Computed values

r²SCAN+rVV10 gives the band of the symmetric As-H stretch of AsH2 bonded to Si (one mode per cell) at the reacting site after the step AsH3(g) → AsH2* + H* (at the two atoms of one dimer (bare Si and bare Si)) on clean Si0.5Ge0.5(001)-2×1 (2.5 nm² cell) (remark: not checked against measurements; this method's intensities are noisy on Si and Ge, and weak ones by twofold or more; the product may have lower forms) an out-of-plane IR intensity per cell of 0.1 km/mol.